ωB97M-V//r2SCAN+rVV10 gives a neutral P atom on N's site in H-terminated AlN(000-1) (75% H coverage of the top-layer atoms, lateral cell area 1.00 nm²) (remark: r2SCAN+rVV10 missed its lab check; includes a rearrangement of the surface) a segregation energy from the fifth atomic layer to a covered top-layer site (negative if favourable) of -1.09 eV, a segregation energy from the fifth atomic plane to a 3-fold site in the topmost plane (negative means favourable) of -2.43 eV and a ΔE_seg from the 5th to the 3rd atomic layer (negative favours segregation) of -0.14 eV.
LAK ΔSCF on r2SCAN geometries predicts that an O atom (neighbours Ga at 1.83 Å (which has 4 O), Ga at 1.86 Å (4 O), Ga at 1.99 Å (5 O); 2.38 Å from the defect) at an O vacancy holding one H (charge +1; as H on metal; the missing O was bonded to 3 Ga; nearest metals Ga at 1.7 Å, Ga at 2.3 Å, Ga at 2.5 Å, Ga at 2.9 Å and Ga at 3.3 Å) in amorphous Ga-Zn-O with Ga:Zn = 5:1 (remark: not checked against measurements; a learned potential made the glass; without the cell's charged background, about 0.2 eV higher per unit of positive charge) has an O 1s binding energy relative to the average for oxygen in the defect-free film of 0.30 eV.
hybrid DFT (HSE06) predicts that interstitial H near the interface of nitrided SiO2 on Si(110) (Δz = 9.4 Å into Si from interface 1, 2 Si bonded in the +1 state, 1 Si in the -1 state) (remark: one site in one model) has a total spin magnetic moment (q = 0) of 1 μ_B, a shortest interatomic distance from the H atom to a bonded neighbour, Si, charge state 0 of 1.621 Å, an IAO partial charge on H (charge state 0) of -0.11 e and a peak single-atom spin from Hirshfeld population analysis, on Si, in the 0 charge state of 0.21 μ_B.
r2SCAN+rVV10 gives Ta(NtBu)(NEt2)3 adsorbed on bare rutile SnO2(110) (coverage 0.58 per nm², intact) (remark: not checked against measurements; the gap nearly closes, so it's sensitive to the cell and method; depends on the slab's thickness) an energy of adsorption, negative when adsorption is favorable of -3.10 eV.
rev-vdW-DF2 with HSE06 band edges gives interstitial zinc (Zn_i) in Ge4Se3S [P-1, triclinic] (chemically ordered alloy, elemental reservoirs (Δμi = 0 for all species)) (remark: a lower state may be missing; not checked against measurements) a formation energy with the Fermi level at midgap of 0.96 eV and a ground-state defect charge for EF − EV = Eg/2 of 2 e.
ωB97M-V//r2SCAN+rVV10 predicts that the ligand transfer F* + HCOOH → HCOO* + HF, which hands HCOO to a top Si atom (originally bonded to 3 O and 1 F) on amorphous-phase SiO2, θ(F) = 4.1 nm⁻² (1.45 nm² slab cell) (remark: not checked against measurements; one patch of a glass that a learned potential made; the surface is metastable, as it has a lower form) has an adsorption energy before reaction (negative if bound) of -0.60 eV, a net reaction energy including product desorption, relative to the separated reactants of 0.50 eV, a reaction energy to the adsorbed products, referenced to the separated reactants, excluding desorption of 0.01 eV and an E_des(product) of 0.48 eV.
LAK on r2SCAN geometries gives a Zn atom (bonded to 4 O; 3.16 Å from the defect) at an O vacancy (charge +2; the missing O was bonded to 3 In and 1 Zn; nearest metals In at 2.0 Å, Zn at 2.4 Å, In at 2.5 Å, In at 2.6 Å and Zn at 3.2 Å) in amorphous In-Zn-O with In:Zn = 2:1 (remark: such values missed their lab check; a learned potential made the glass) a C_Q (e²qQ/h) of ⁶⁷Zn of 20.8 MHz.
harmonic transition-state theory on r2SCAN+rVV10//rev-vdW-DF2 predicts that the reaction PtO(MeCp)* → Pt(MeCp)* + O* on Pt(111) (remark: the same calculation in rev-vdW-DF2 missed its lab check on barriers) has a log₁₀(k_−1/s⁻¹), reverse step, per site with θ = 1 for each reacting adsorbate, T = 300 °C of 7.1.
HSE06 ΔSCF on r2SCAN geometries gives a mercury dopant on a magnesium site (Hg_Mg) in magnesium oxide (MgO) [Fm-3m, cubic] (charge 0, atom: O with 5 Mg at 1.98 to 2.13 Å and 1 Hg at 2.28 Å, 2.3 Å from the defect) (remark: such values missed their lab check) a ΔBE(O 1s) vs. defect-free bulk of -0.24 eV.
hybrid DFT (HSE06) predicts that a defect pair of interstitial hydrogen and an aluminum dopant on a zinc site (H_i–Al_Zn) in zinc blende ZnS (global-minimum configuration found for each charge state) (remark: not checked against measurements) has a lowest eigenvalue of the elastic dipole tensor in charge state 0 (positive for lattice expansion) of -1.9 eV, an intermediate principal elastic dipole component, charge 0 (sign convention: positive = expansive) of 1.4 eV and a maximum eigenvalue of the elastic dipole tensor Pij for q = 0 (positive = expansive) of 1.4 eV.
rev-vdW-DF2 gives the surface dissociation step SiFI2* + * → SiI2* + F* on Si/Ti-terminated Ti5Si3(0001) (remark: this method missed its lab check; the program warned about an electronic state; the saddle has no imaginary mode on a rigid slab; the barrier may be too low, as DFT didn't follow the whole path) an Ea from the adsorbed reactant of 0.67 eV.
PBEsol ΔSCF on r2SCAN+rVV10 geometries predicts that a surface Al atom (bonded to 4 O, and to O of the adsorbate; 1.1 Å below the adsorbate-free surface's top heavy atom) beside intact adsorbed MeOH on clean amorphous Al2O3 (areal coverage of 0.90 per square nanometer) (remark: one small patch, and a learned potential made the glass; at best metastable, as a reacted form is lower) has a ΔBE(Al 2p3/2) vs. the substrate peak of 0.41 eV.
HSE06 on r2SCAN geometries gives an O atom (bonded to 1 In, 1 Ga and 1 Zn; 3.54 Å from the defect) at interstitial H (charge -1; as a hydroxyl; nearest metals Zn at 2.2 Å, In at 2.4 Å, Zn at 2.4 Å, Zn at 2.7 Å and Zn at 3.0 Å) in In-Ga-Zn oxide (amorphous, 1:1:2 metal atomic ratio) (remark: such values missed their lab check; a learned potential made the glass; it may ionize in a larger cell; metals trap two of the electrons, and in HSE06 such forms are almost never as stable as charge +1) an electric quadrupole coupling constant C_Q of the O-17 nucleus of 4.51 MHz.
PW6B95-D3(BJ)//ωB97X-D3(BJ) predicts that the gas-phase reaction Hf(N(CH3)2)3Cp + SiH(NH2)3 → HfH(N(CH3)2)3 + Si(NH2)3(cyclo[CHCHCHCHCH]) (second reactant: a molecular model of a hydride on nitride; surface modeled: silicon nitride) (remark: not checked against measurements; the saddle lies below the separated products; another of the model's groups binds in the highest saddle, which may lie too low) has a 298 K activation enthalpy for the singlet channel measured from the separated-reactant asymptote of 117.8 kJ mol⁻¹.
DFT (r2SCAN) gives Ru substituting for Si at the (113) twin boundary in C54 TiSi2 (one solute atom per 0.72 nm², with a the shortest axis and c the longest) (remark: not checked against measurements) an energy of the solute at its most stable segregation site minus that on a substitutional site in bulk TiSi2 of -2.44 eV.
RPBE on rescaled r2SCAN geometries predicts that interstitial O in TaB2 [P6/mmm] (under 1 bar of O2, if no compound forms) (remark: not checked against measurements; the real crystal is probably full of vacancies, unlike this ideal one) has a log₁₀ solubility of O (O/host atomic ratio) at 100 °C of -31.0, a log₁₀ solubility of O (O/host atomic ratio) at 400 °C of -19.3 and a log₁₀ solubility of O (O/host atomic ratio) at 800 °C of -13.9.
ωB97M-V/C-PCM//B3LYP-D4 gives silicon–oxygen bond rupture by the combined action of HF and HCl in water for the Si(CH3)2(OH)–OSiH3 cluster representing a low-k organosilicate (3 additional explicit water molecules, 1 M preassociated etchant, alternative associative pathway, not the lowest path found) (remark: this method missed its lab check) a largest free energy barrier at 25 °C measured from the reactants or any preceding minimum of 64.2 kJ mol⁻¹.
optB88-vdW//rev-vdW-DF2 gives the surface reaction CH3CH2I_ads → C2H5_ads + I_ads on Mo(110) with 4.5 × 10¹⁴ cm⁻² of preadsorbed N(CH3)2 (slab cell with a surface area of 1.12 nm²) (remark: the same calculation in rev-vdW-DF2 missed its lab check on clean surfaces' barriers; the program warned about an electronic state; the layer rearranges into a higher form than its reference, and a lower one may exist; the barrier may be too low, as DFT didn't follow the whole path) an Ea from the adsorbed reactant of 0.08 eV.
harmonic transition-state theory on RPBE//rev-vdW-DF2 predicts that the reaction Ir(C2H4)2(acac)* → Ir(C2H4)2* + acac* on Ir(211) precovered with 1.6 acac per nm² (1.82 nm² cell, acac: acetylacetonate) (remark: the layer has a lower arrangement that the search missed; the layer rearranges into a higher form than its reference, and a lower one may exist; the search may have missed a lower arrangement of the layer; DFT didn't follow the whole path; may be too fast, as any rise to the separated fragments isn't counted; the reactant is unbound in this method, so this means little) has a lg(k_fwd/s⁻¹) at 200 °C of 3.3, a lg(k_fwd/s⁻¹) at 300 °C of 4.6 and a lg(k_fwd/s⁻¹) at 400 °C of 5.6.
DFT (r2SCAN) gives an O vacancy filled by one H in amorphous In-Ga-Sn oxide, In:Ga:Sn atomic ratio 1:1:1 (per-site values, averaged) (remark: a learned potential made the glass; not checked against measurements; in r2SCAN it would probably ionise first at some sites) a lowest single-hop barrier from metal-bound H to hydroxyl, charge state +1 of 1.21 eV.
rev-vdW-DF2 on r2SCAN+rVV10 geometries gives the reaction Se-Se + H2O → Se-OH + H-Se of one molecule with one Se-Se bond in amorphous-phase As2Se3 (at one 2.36 Å bond picked for a low product, with the attacked Se bonded to 1 Se and 1 As, and the leaving Se to 1 Se and 1 As at an angle of 108° to the bond) (remark: the same calculation in r2SCAN+rVV10 missed its lab check on reaction energies; a learned potential made the glass) a reaction energy ΔE referenced to the isolated molecule and the bare glass, negative if favorable of 0.87 eV.
r2SCAN+rVV10 predicts that Rh on Al's site in GaAlSb2 [P-4m2] (an ordered alloy) (remark: this charge state isn't settled) has a Bader charge of the Rh atom in charge state 0 of -0.47 e, a Bader charge of the Rh atom in charge state -1 of -0.50 e and a Bader charge of the Rh atom in charge state -2 of -0.50 e.
DFT (r2SCAN) predicts that an O atom (neighbours In at 2.10 Å (which has 5 O), In at 2.12 Å (5 O), In at 2.18 Å (6 O), In at 2.54 Å (6 O)) in amorphous In-Zn-O with In:Zn = 5:1 (undefected host, quenched structure no. 4) (remark: not checked against measurements; a learned potential made the glass) has an initial-state O 1s binding energy relative to the average for oxygen in the defect-free film of -0.22 eV.
HSE06-D3(BJ)//r2SCAN+rVV10 predicts that the etch step *OH + *OH → *O + H2O(g) (H2O forming from OH and a neighbouring OH; once the site has reacted with 2 HBr) on clean (101) surface of TiO2 (anatase, I4_1/amd) (A_cell = 1.16 nm²) (remark: not checked against measurements; a higher saddle may lie on the way; includes a rearrangement after desorption; the initial surface may have a lower form) has an overall activation barrier including desorption (largest uphill energy difference from any state to a later one) of 1.23 eV.